Computed values

Within r2SCAN, a (10-12)-oriented surface of Y4InN3 (P6_3/mmc) is found to have a work function of 2.85 eV. Within r2SCAN, a (0001)-oriented surface of Nb3Pd2Se2S4 (R3m) is found to have a work function of 5.47 eV. Within r²SCAN+rVV10, the (101) surface of OsAlSb (Cmce) is found to have a work function of 4.61 eV. Within r2SCAN, a (001)-oriented surface of KSc2ThTe2 (P4/mmm) is found to have a work function of 2.10 eV. A (001)-oriented surface of ZrTaS (P4/nmm) was studied in r²SCAN+rVV10, where its work function equals 3.88 eV. Within r2SCAN, a (101)-oriented surface of HoCoSi (Pnma) is found to have a work function of 2.91 eV. A (111)-oriented surface of Zr2Ir6B (Fm-3m) was studied in r2SCAN, where its work function equals 5.22 eV. Within r2SCAN, the (116) surface of D023 TiAl3 (I4/mmm) is found to have a work function of 4.30 eV.